DFT results

PBEsol gives Hf3Si3N8 (space group R3, no. 146) an average volume per atom of 11.5 Å3/atom.